substitutional defect Ge_S in an unsupported 1T-HfS₂ sheet one monolayer thick / r2SCAN+rVV10 (remark: depends on the cell's size; such values missed their lab check) / charge-state transition level (+1/0) referenced to the VBM: 1.18 eV / donor ionization energy (+1/0): 0.44 eV / vacuum-referenced (+1/0) charge transition level: -5.53 eV
α-quartz SiO2 (space group P3221), Cu on Si's site, net spin 4 μB at charge +1 and 3 μB at charge 0 / DD-r2SCAN (remark: the same atoms are lower as another defect) / charge-state transition level (+1/0) referenced to the VBM: 2.73 eV / donor ionization energy (+1/0): 7.85 eV
GaN, Co substituting for Ga / r2SCAN with HSE06 band edges (remark: less sure for a partly filled d or f shell; the host's gap may be too narrow; this method missed its lab check) / charge-state transition level (+2/+1) referenced to the VBM: 0.38 eV / charge-state transition level (+2/+1) under the CBM: 2.83 eV / charge-state transition level (+1/0) referenced to the VBM: 0.71 eV / donor ionization energy (+1/0): 2.50 eV / acceptor ionization energy (0/−1): 1.80 eV / charge-state transition level (0/−1) under the CBM: 1.42 eV
substitutional defect Ir_Pt in an unsupported 1T-PtS₂ sheet one monolayer thick / dielectric-dependent range-separated hybrid r2SCAN (remark: such values missed their lab check) / charge-state transition level (+1/0) referenced to the VBM: 0.27 eV / donor ionization energy (+1/0): 2.89 eV / vacuum-referenced (+1/0) charge transition level: -6.99 eV / acceptor ionization energy (0/−1): 1.40 eV / charge-state transition level (0/−1) under the CBM: 1.76 eV / vacuum-referenced (0/-1) charge transition level: -5.86 eV
Si, interstitial Cl complexed with a substitutional Sb dopant, net spin 1 μB at charge +1 and 0 μB at charge 0, in a metastable form at charge +1 / HISS (remark: it has rearranged away from the named sites; one charge is never the lowest (negative U); the pair isn't bound at some charges; this method missed its lab check) / charge-state transition level (+1/0) referenced to the VBM: 0.66 eV / donor ionization energy (+1/0): 0.76 eV
YAl3N4 (space group Cm), Ti on Al's site, an ordered alloy, on the 2a site with 4 N neighbours at a mean 1.95 Å / DD-RSH-CAM (remark: less sure for a partly filled d or f shell; this method missed its lab check) / charge-state transition level (+1/0) referenced to the VBM: 3.22 eV / donor ionization energy (+1/0): 1.05 eV
sapphire (Al₂O₃), Ir substituting for Al, net spin 1 μB at charge -3 and 0 μB at charge -4 / HISS (remark: one charge is never the lowest (negative U); an unsure charge correction; this method missed its lab check) / charge-state transition level (−3/−4) referenced to the VBM: 7.27 eV / charge-state transition level (−3/−4) under the CBM: 2.18 eV
in-plane Mo_Se + V_Se pair in a suspended 2H-MoSe₂ monolayer / r2SCAN+rVV10 with spin–orbit coupling (remark: such values missed their lab check) / charge-state transition level (+1/0) referenced to the VBM: 0.15 eV / donor ionization energy (+1/0): 1.31 eV / vacuum-referenced (+1/0) charge transition level: -5.33 eV / acceptor ionization energy (0/−1): 1.14 eV / charge-state transition level (0/−1) under the CBM: 0.32 eV / vacuum-referenced (0/-1) charge transition level: -4.34 eV
InAs, interstitial H / DD-RSH-CAM + a hydrogenic model with r2SCAN's band mass (remark: spin-orbit coupling matters here, and is left out; this method missed its lab check) / charge-state transition level (+1/0) referenced to the VBM: 0.53 eV / donor ionization energy (+1/0): 0.00 eV
monoclinic ordered Ga₀.₁₂₅Al₀.₈₇₅N (space group Cm, No. 8), Si substituting for Ga, an ordered alloy / r2SCAN with HSE06 band edges + a hydrogenic model with r2SCAN's band mass (remark: the host's gap may be too narrow; this method missed its lab check) / charge-state transition level (+1/0) referenced to the VBM: 5.17 eV / donor ionization energy (+1/0): 0.06 eV
α-SnO (space group P4/nmm, No. 129), In substituting for Sn / HSE06 + a hydrogenic model with r2SCAN's band mass (remark: an unsure finite-size correction; this method missed its lab check) / acceptor ionization energy (0/−1): 0.11 eV / charge-state transition level (0/−1) under the CBM: 0.23 eV
extra Co atom in hydrogenated amorphous silicon carbide (SiC:H) with 42% H, mean over cells' lowest sites / HSE06 on r2SCAN geometries (remark: not checked against measurements; the glass is a bond-switching model; this method may prefer other sites; charge or spin leaves the guest in some cells) / charge-state transition level (+2/+1) referenced to the VBM: 0.00 eV
A-La₂O₃, interstitial Ag / DD-RSH-CAM (remark: a lower state may be missing; less sure for a partly filled d or f shell; r2SCAN misplaces the host's 4f levels; the host's gap may be too wide; this method missed its lab check) / charge-state transition level (+1/−1) referenced to the VBM: 4.68 eV / charge-state transition level (+1/−1) under the CBM: 1.60 eV
4H-SiC, Cl substituting for C, in its lowest form at each charge / HSE (remark: its two charges lie on unlike sites or axes; not checked against measurements) / charge-state transition level (+3/+2) referenced to the VBM: 1.78 eV / dε(+3/+2)/dP, referenced to the VBM: 7 meV/GPa / pressure derivative of the (+3/+2) level depth below the conduction-band minimum: -4 meV/GPa
cubic SrTiO₃, Mg substituting for Sr / HSE (remark: the carriers may be the host's own; a charge may not be stable; the host's gap is unsure) / charge-state transition level (+2/0) referenced to the VBM: 0.80 eV / charge-state transition level (+2/0) under the CBM: 2.53 eV
wurtzite CdSe (space group P6₃mc, No. 186), La substituting for Cd / HSE06 + a hydrogenic model with r2SCAN's band mass (remark: spin-orbit coupling matters here, and is left out; less sure for a partly filled d or f shell; this method missed its lab check) / charge-state transition level (+1/0) referenced to the VBM: 1.57 eV / donor ionization energy (+1/0): 0.02 eV
anatase TiO2 (space group I41/amd), Au on Ti's site / HSE (remark: spin-orbit coupling matters here, and is left out; less sure for a partly filled d or f shell; the host's gap is unsure) / charge-state transition level (+1/−1) referenced to the VBM: 1.99 eV / charge-state transition level (+1/−1) under the CBM: 1.69 eV / charge-state transition level (−1/−3) referenced to the VBM: 2.75 eV / charge-state transition level (−1/−3) under the CBM: 0.93 eV
amorphous indium zinc oxide (In:Zn = 2:1 in atomic ratio) with interstitial oxygen, at a site where it rests at charge 0 as a peroxide ion, with O bonded to In at 2.17 Å, In at 2.18 Å, and O bonded to In at 2.14 Å, In at 2.26 Å / HSE (remark: a learned potential made the glass; not checked against measurements, and a related check on crystals missed; one site in one model) / charge-state transition level (0/−2) referenced to the VBM: 1.39 eV
GeAsSe (space group Pnna), interstitial Ni / r2SCAN+rVV10 with HSE06 band edges (remark: a lower state may be missing; less sure for a partly filled d or f shell) / charge-state transition level (+1/0) referenced to the VBM: 0.90 eV / donor ionization energy (+1/0): 1.37 eV
MgAl2O4 spinel (space group Fd-3m), Ge on Al's site / DD-RSH-CAM (remark: the host's gap may be too wide; this method missed its lab check) / charge-state transition level (+1/−1) referenced to the VBM: 7.16 eV / charge-state transition level (+1/−1) under the CBM: 2.08 eV
Mo on W's site beside a vacancy of Se in free-standing monolayer 2H-WSe2 / HSE (remark: such values missed their lab check) / acceptor ionization energy (0/−1): 1.48 eV / charge-state transition level (0/−1) under the CBM: 0.59 eV / vacuum-referenced (0/-1) charge transition level: -3.99 eV
substitutional defect C_S in an unsupported 1T-ZrS₂ sheet one monolayer thick / dielectric-dependent range-separated hybrid r2SCAN (remark: the same atoms are lower as another defect; one charge is never the lowest in HSE06 (negative U); such values missed their lab check) / acceptor ionization energy (0/−1): 1.78 eV / charge-state transition level (0/−1) under the CBM: 1.07 eV / vacuum-referenced (0/-1) charge transition level: -5.72 eV
baddeleyite-type HfO₂, Cd substituting for Hf, net spin 1 μB at charge -1 and 0 μB at charge -2 / HISS (remark: one charge is never the lowest (negative U); this method missed its lab check) / charge-state transition level (−1/−2) referenced to the VBM: 1.61 eV / charge-state transition level (−1/−2) under the CBM: 4.97 eV
an adatom of Co on free-standing monolayer 2H-WS2 / dielectric-dependent range-separated hybrid r2SCAN (remark: such values missed their lab check) / charge-state transition level (+1/0) referenced to the VBM: 1.79 eV / donor ionization energy (+1/0): 1.14 eV / vacuum-referenced (+1/0) charge transition level: -4.64 eV / acceptor ionization energy (0/−1): 2.31 eV / charge-state transition level (0/−1) under the CBM: 0.62 eV / vacuum-referenced (0/-1) charge transition level: -4.12 eV